Simulation summary

We ran HSE on an intralayer Mo interstitial in free-standing monolayer Janus 2H-MoSSe (remark: the same atoms are lower as another defect; not checked against measurements) and found that its zero-charge defect formation energy, bcc molybdenum metal reservoir is 4.55 eV.

When isolated Zr atom on defective free-standing ML 1T-PtSe2 (one V_Se, upper Se sublayer) (activated state for permeation through the membrane) is calculated with r2SCAN+rVV10 (remark: the spin state depends on the k-mesh), the μ_Zr (Hirshfeld) is 0.04 Bohr magnetons and the total spin magnetic moment is 2 Bohr magnetons.